Computed values

CaZrGeO5 in P-1, O-site F (F(O)), 2i Wyckoff site with reduced coordinates (0.28, 0.37, 0.6) by r2SCAN with HSE06 band edges => 300 K emission peak width (FWHM) for capture of a VBM hole by the -1 charge state 0.78 eV
MgSeO4 in Cmcm, Cu on Mg's site by r2SCAN with HSE06 band edges => 300 K emission peak width (FWHM) for capture of a VBM hole by the -1 charge state 0.56 eV
aragonite-type SrCO3, Sr monovacancy (V(Sr)) by r2SCAN with HSE06 band edges (remark: further charges may be stable) => emission bandwidth at 300 K for electron capture by a center of charge -1 0.80 eV
columbite-type MgV2O6, O-site N (N(O)), 8d site (0.25, 0.36, 0.4) by r2SCAN with HSE06 band edges (remark: further charges may be stable) => 300 K emission peak width (FWHM) for capture of a VBM hole by the -1 charge state 0.59 eV